First-principles data

compound & symmetry & system & theory & remark & ²⁹Si HFC A$_{xx}$ (principal value of smallest magnitude) [MHz] & intermediate-magnitude principal value of the ²⁹Si hyperfine tensor [MHz] & largest-magnitude principal component of A(²⁹Si) [MHz] \\
\hline
Si-I & - & iron substitutional ($\mathrm{Fe_{Si}}$), charge 0, spin 2, about Cs symmetry, nucleus: Si with 4 Si at 2.34 to 2.36 Å, 3.92 Å from the atom with the most spin, mean of 3 alike & hybrid DFT (HSE06) & the isotropic part lacks core polarization & -3.53 & -3.77 & -6.52 \\
beta-Si3N4 & P63/m & Ti on Si's site next to a vacancy of N, charge -3, spin 1, on the N site with 3 Si at a mean 1.74 Å, about Cs symmetry, nucleus: Si with 3 N at 1.79 to 1.84 Å and 1 Ti at 2.48 Å, 2.48 Å from the atom with the most spin, mean of 2 alike & hybrid DFT (HSE06) & the ground state is unsure; the isotropic part lacks core polarization & 59.0 & 64.1 & 68.4 \\
4H-SiC & - & tungsten in an interstitial position ($\mathrm{W_{i}}$), 4H polytype, charge +3, spin 1/2, about Cs symmetry, nucleus: Si with 4 C at 1.77 to 2.04 Å and 1 W at 2.33 Å, 2.33 Å from the atom with the most spin, mean of 2 alike & hybrid DFT (HSE06) & the isotropic part lacks core polarization & 14.4 & 19.3 & 20.0 \\